First-principles data

RhSbAs (space group P21/c); r2SCANh; calculated band gap 0.75 eV; vs observed: band gap 0.4 eV (ceramic, 300 to 500 K, thermal gap, approximate, resistivity vs temperature)
ordered GaSb0.5P0.5 (space group I-42d); DFT-HSE06; calculated band gap 1.62 eV
K2ZnSiTe4 (space group I-42m); DFT-r2SCAN; calculated band gap 1.29 eV
SrMg2P2 (space group P-3m1); DFT-HSE06; calculated band gap 2.11 eV